{"compound": "junction between CdSe₀.₀₆₂₅Te₀.₉₃₇₅ and Cd₀.₆₈₇₅Mg₀.₃₁₂₅Te on CdTe(001)", "method": "HSE06 + SOC", "conduction band offset (second layer relative to the first layer) [eV]": 0.351, "valence band offset (first layer relative to the second layer) [eV]": 0.176, "calculated band gap of the first layer [eV]": 1.199, "calculated band gap of the second layer [eV]": 1.725}
{"compound": "Fd-3m Gd2Sn2O7(110) on Fd-3m Lu2Ti2O7(110)", "method": "r²SCAN+rVV10", "work of separation (WoS) [J m⁻²]": 2.88, "shortest interatomic distance across the interface [Å]": 1.95, "interface dipole potential step ΔV [eV]": -0.14}
{"compound": "Sb-on-P substitutional defect at the interface of In₀.₅Al₀.₅P on (001)-oriented In₀.₅Ga₀.₅P", "system": "1.55×10¹⁴ per cm²", "method": "DFT (r2SCAN)", "energy difference ΔE (P site in the bulk-like region of In₀.₅Ga₀.₅P minus main interfacial site) [eV]": 0.00, "energy at the P site in the seventh atomic layer of In₀.₅Ga₀.₅P relative to the main interface site [eV]": 0.00, "energy relative to the main interface site (P site, third atomic layer of In₀.₅Ga₀.₅P) [eV]": 0.00, "energy difference ΔE for P-site substitution in the first In₀.₅Ga₀.₅P atomic layer, measured from the main interface site [eV]": 0.09, "dopant energy on the P lattice site in the second In₀.₅Al₀.₅P atomic layer from the interface, relative to the primary interface site [eV]": 0.19, "energy difference ΔE (P site in the bulk-like region of In₀.₅Al₀.₅P minus main interfacial site) [eV]": 0.19}
{"compound": "Al(111) on In2O3(110) (bixbyite structure)", "method": "r²SCAN+rVV10", "interfacial spacing d [Å]": 1.85}
{"compound": "Im-3m Ta(110) on R-3m Al4C3(0001)", "method": "r²SCAN+rVV10", "shortest interatomic distance across the interface [Å]": 2.37, "interface dipole potential step ΔV [eV]": 1.57}
{"compound": "PbI₂/ZrNBr van der Waals heterostructure", "method": "r²SCAN+rVV10 with HSE06 band edges", "remark": "this method failed a lab check: barrier for holes", "valence band offset (bottom layer relative to the top layer) [eV]": -0.215}
{"compound": "film of Ra(110) [Im-3m] on GaP(110) [F-43m]", "method": "r²SCAN+rVV10", "remark": "this method failed a lab check: work of separation", "work of separation (WoS) [J m⁻²]": 1.26}
{"compound": "RhF₃(10-14) [R-3c] covered by SrF₂(110) [Fm-3m]", "method": "r²SCAN+rVV10 with HSE06 band edges", "valence band offset (film relative to the substrate) [eV]": -1.99, "conduction band offset (film relative to the substrate) [eV]": 3.88}